DFT results

Compound & Space group & Method & Remark & Single-crystal elastic constant C11 [GPa] & Single-crystal elastic constant C12 [GPa] & Single-crystal elastic constant C13 [GPa] & Single-crystal elastic constant C33 [GPa] & Single-crystal elastic constant C44 [GPa] \\
\hline
CoAgAl2 & I-4m2 & DFT-PBEsol & doubtful: the cell is unstable against strain in DFT & 167.7 & 187.5 & 93.07 & 236.9 & 61.91 \\